Computed values

Within r²SCAN+U, MnCO3 (Pnma) is found to have an electron effective mass mn* (density of states) of 2.0 mₑ, an effective conduction band density of states (300 K) of 7.3e+19 cm⁻³, a spacing of the two lowest conduction bands in the spin channel of the CBM of 0.09 eV, a hole eff. mass of 2.4 mₑ, a hole DOS mass mdh of 2.4 mₑ and a valence band effective density of states Nv at 300 K of 9.3e+19 cm⁻³. Na3Y2RhO6 (C2/m, No. 12) was studied in r²SCAN + spin-orbit coupling, where its hole-band spin splitting equals 0.00 meV, its valence-band spin-splitting constant equals 0.00 eV Å, its energy separation of the spin-split conduction bands equals 0.00 meV and its CB spin-splitting coefficient α equals 0.00 eV Å. SrBiGaO5 (C2/c) was studied in r2SCAN meta-GGA, where its average volume per atom equals 14.4 A^3/atom. Within r²SCAN+rVV10, CaLaSbTe (R3m) is found to have a bulk modulus B of 46 GPa. Within r2SCAN meta-GGA, CePuN2 (R-3m) is found to have an average volume per atom of 15.7 A^3/atom. Within r²SCAN+rVV10, C18H14MnN8O4 (P-1, No. 2) is found to have an on-site magnetic moment m_Mn of 4.20 μB. Within r2SCAN meta-GGA, Ca3Au2Sn2 (C2/m, No. 12) is found to have an average Bader volume per Ca atom of 15.1 Å3, an average Bader volume per Au atom of 30.6 Å3 and an average Bader volume per Sn atom of 41.2 Å3. Within r2SCAN meta-GGA, Ba4RhO6 (I4/mmm, No. 139) is found to have a net spin moment of 0.10 μB per atom.